{"compound": "a bilayer of α-In2Se3 (fourfold side down) on α-In2Se3 (fourfold side up) in AcBbA AbBcA stacking", "system": "at +4% biaxial strain, sites lettered from the bottom, anions in capitals", "method": "rev-vdW-DF2", "remark": "not checked against measurements; sensitive to the choice of valence shells", "ΔE_stack vs. AcBbA BcCaB [meV per unit cell]": 117.26, "interlayer separation measured between the facing planes of atoms [angstrom]": 3.838}